Computed values

crystal & symmetry & theory & remark & Pockels tensor component r22 [pm/V] \\
\hline
WMo₃Se₂S₆ & P-6m2, #187 & r²SCAN and r²SCAN+rVV10 & signs depend on the cell's orientation & 0.02 \\